We ran revPBE+D3(BJ) on a (010) slab of Li2GaAlO4 (lithium gallium aluminum oxide) [C2/m, #12] (film thickness 4.3 Å) and found that its CBM depth below vacuum is 3.27 eV. We ran DFT (LDA) on Ni3Cl5Br [Cm] and found that its volume is 18.8 A^3/atom. We ran DFT-PBEsol on a neutral gallium-site vacancy in GaAl2 intermetallic [C2/m, #12] (supercell of 36 atoms) and found that its electronic DOS in a window of about ±0.4 eV centered on the Fermi energy is 0.395 states/eV per atom. We ran DFT (r2SCAN) on a neutral silicon-on-cobalt antisite (site 2 of 2) in TiVCo2Si2 (titanium vanadium cobalt silicide) [Pmn21, #31] (supercell of 24 atoms) and found that its electronic DOS in a window of about ±0.4 eV centered on the Fermi energy is 0.634 states/eV per atom. We ran DFT-PBEsol on a (010) slab of ordered Mg0.5Zn0.5O [Cm, #8] (film thickness 4.9 Å) and found that its ionisation energy is 5.66 eV. We ran DFT-PBEsol on the (100) surface of Sc3RuC4 [Immm] (4.9 Å film) and found that its electronic DOS in a window of about ±0.2 eV centered on the Fermi energy is 0.749 states/eV per atom. We ran DFT (LDA) on a 2D sheet of Hf3S4Se2 [C2/m, #12] (2-layer slab) and found that its CBM depth below vacuum is 5.43 eV. When a (100) slab of Ta2CN [Imm2, #44] (film thickness 7.4 Å) is calculated with PW91 (remark: doubtful: it includes the strain energy of another functional's geometry), the surface energy σ is 2.99 J/m2. We ran DFT (LDA) on a sheet of Sn2AsPCl2 [Pm] (2 layers) (remark: doubtful) and found that its CBM depth below vacuum is 4.51 eV. When a (11-20) slab of ordered GaP0.5As0.5 [P3m1, #156] (film thickness 5.9 Å) is calculated with HSE06@PBE, the CBM depth below vacuum is 4.27 eV. We ran DFT-PBEsol on a (11-20) slab of HfTa intermetallic [R-3m, #166] (film thickness 6.1 Å) and found that its ⟨d_NN⟩ is 2.808 Å, its film thickness t from the outermost nuclear positions is 4.640 Å and its minimum nearest-neighbour distance is 2.703 Å. When a neutral Th interstitial in Th3Al2 [P4/mbm] (30-atom cell, Th-rich) is calculated with DFT (r2SCAN), the defect formation energy is 2.71 eV. When a phosphorus substitutional on carbon in hafnium carbide [I4/mmm, #139] (1-in-16 doping, with -0.8% equibiaxial strain parallel to (001)) is calculated with DFT-PBE, the electronic DOS in a window of about ±0.4 eV centered on the Fermi energy is 0.152 states/eV per atom. When a (100) slab of NbNiAl2 intermetallic [I-4m2, #119] (film thickness 5.7 Å) is calculated with MACE-MPA-0 (machine-learned potential), the surface energy σ is 1.81 J/m2. When Ti5Ni2PdSi8 (titanium nickel palladium silicide) [Pm, #6] is calculated with DFT-PBEsol, the volume is 13.8 A^3/atom. We ran DFT-PBEsol on the (100) surface of Fe4Co [C2/m] (11.4 Å film) and found that its surface energy σ is 3.02 J/m2. We ran DFT-PBE on a lead substitutional on titanium in ordered TiSe0.5S0.5 [Imm2, #44] (1 in every 16 substituted) and found that its energy of substitution is 4.65 eV. As measured, MgSiO3 (R-3) has a = 4.728, c = 13.559 Å (ilmenite type) and a density of 3.81 g/cm³ (ilmenite, from X-ray cell). We ran DFT-PBE on akimotoite (MgSiO3) [R-3] and found that its cell length a is 4.796 Å, its lattice parameter c is 13.73 Å, its density is 3.655 g cm⁻³, its ⟨d_NN⟩ is 1.836 Å and its minimum nearest-neighbour distance is 1.792 Å. When HfTiS2Se2 [Pm, #6] is calculated with PBE+D3(BJ), the volume is 21.2 A^3/atom. We ran vdW-DF-C09 on a (11-20) slab of MoSi3C4 [P3m1, #156] (film thickness 7.8 Å) and found that its electronic DOS in a window of about ±0.2 eV centered on the Fermi energy is 0.273 states/eV per atom. When a 2D sheet of ordered MoS0.5Se1.5 [P21/m, #11] (2-layer slab) is calculated with HSE06@PBE, the CBM depth below vacuum is 3.87 eV. When Bi4Sb4S6Te5Se [Pm, #6] is calculated with PBE+D3(BJ), the volume is 28.0 A^3/atom. In the lab, NaF (Fm-3m) shows a band gap of 11.0 eV. When villiaumite (sodium fluoride) is calculated with DFT-PBE, the calculated largest gap near E_F is 6.317 eV and the calculated energy gap between occupied and unoccupied states is 6.317 eV. We ran HSEsol on a sheet of ZrTiN2Cl2 [P2/m] (1 layer) and found that its ionisation energy is 7.41 eV.